HSE06 hybrid DFT predicts that a (11-20)-oriented surface of PbSnSe2 in R-3m, No. 166 (film thickness 6.4 Å) has a calculated bandgap energy of 0.00 eV.
HSE06 hybrid DFT gives NiSn2 in Pnma a calculated bandgap energy of 0.00 eV.